Calculated properties

Formula  Symmetry  Case  Functional  Result
A15 Nb3Pt  Pm-3n  +2% biaxial strain in the (001) plane, other dimensions held  PET-OMat-S (machine-learned potential)  strain energy 19.89 meV/atom; direction-averaged in-plane stress σip (positive for tension) 8.736 GPa
Cu2MnSn  Cmcm  -1.5% biaxial strain in the (100) plane  PET-OMat-S (machine-learned potential)  strain energy 3.120 meV/atom; direction-averaged in-plane stress σip (positive for tension) -2.258 GPa
InAl3P2As2  R3m  -2.25% biaxial strain in the (0001) plane  PET-MAD-S 1.6 (machine-learned potential)  strain energy 11.61 meV/atom; direction-averaged in-plane stress σip (positive for tension) -3.724 GPa
rock-salt zinc(II) oxide  -  +1% biaxial strain parallel to (111)  rigid-ion Morse (force field)  strain energy 2.189 meV/atom; direction-averaged in-plane stress σip (positive for tension) 3.808 GPa
yttrium orthoaluminate  R3̄c  under uniaxial strain of +1.5% in the [0001] direction, other dimensions fixed  PET-OMat-S (machine-learned potential)  strain energy 2.504 meV/atom; uniaxial tensile stress (negative in compression) 5.038 GPa
AlAg  R3̄m  ε_[11̄00] = -2%, uniaxial  MACE-MPA-0 (machine-learned potential)  strain energy 1.226 meV/atom; uniaxial tensile stress (negative in compression) -1.195 GPa
gallium antimonide  -  ε_[001] = -1.6%, uniaxial  PET-OMat-S (machine-learned potential)  strain energy 1.220 meV/atom; uniaxial tensile stress (negative in compression) -0.813 GPa
CdK₄P₂  R3̄m  ε_[0001] = +3%, uniaxial  revPBE+D3(BJ)  strain energy 3.521 meV/atom; uniaxial tensile stress (negative in compression) 1.119 GPa